Calculated properties

crystal	space group	system	method	trapping energy [eV]	level above valence band [eV]	distortion energy [eV]
LuYO2(O2)	Cm, monoclinic	self-trapped hole (STH)	r2SCAN	0.72	1.92	1.20